DFT results

## freestanding (111)-oriented HfO2 thin film 5 cation layers thick, cut from the ferroelectric orthorhombic Pca2_1 phase, polar axis c, with 3 H2O taken up on each face and 1 × (H⁺ taken off on the positive face and H⁺ added on the negative face) per 45 Å² cell
one-shot HSE06 on r2SCAN+rVV10 orbitals and geometries results
remark: this method missed its lab check; sensitive to the arrangement of H; the k-mesh can miss a band edge
ionization energy (IE) from the bulk VBM at the face with positive polarization charge: 7.80 eV
IP (bulk VBM, P⁻ surface): 6.83 eV